Computed values

With r²SCAN+rVV10, we obtain for Ni(001) deposited on Y2O3(110) (bixbyite type) (remark: this method failed a lab check: a work of adhesion's change between two substrates) an interfacial work of separation of 1.66 J/m², a metal–substrate work of adhesion Wa (not exceeding 2σ_metal) of 1.66 J/m² and a contact angle θ of 115 degrees.
Calculations on a film of CaO(100) on Na2HgO2(001), fit 2 with r²SCAN+rVV10 yield an interfacial work of separation of 0.340 J/m², a shortest interfacial contact distance of 2.71 Å and an interface dipole potential of 0.642 eV.
Calculations on a film of PrCd(110) on Si(110) with r²SCAN+rVV10 (remark: this method failed a lab check: work of separation) yield an interfacial work of separation of 2.74 J/m².
Calculations on Pm-3m HfRu(100) on Fd-3m C(100), fit 2 with r²SCAN+rVV10 (remark: this method failed a lab check: work of separation) yield an interfacial work of separation of 4.84 J/m².